HSE06 gives Nb on Hf's site next to S on O's site in monoclinic HfO2 (P21/c) (charge 0, spin 1/2, on the O site with 3 Hf at a mean 2.08 Å, about C1 symmetry, nucleus: S with 1 Nb at 2.31 Å and 2 Hf at 2.38 to 2.53 Å, part of the defect, 2.31 Å from the atom with the most spin) a local spin population from Voronoi analysis of 0.026 electrons, a net s-electron spin within the atom's projector augmented-wave sphere of -0.001 electrons, a l = 1 component of the spin population in the atom's PAW sphere of -0.005 electrons and a N_d↑ − N_d↓ in the atom's PAW sphere of 0.008 electrons.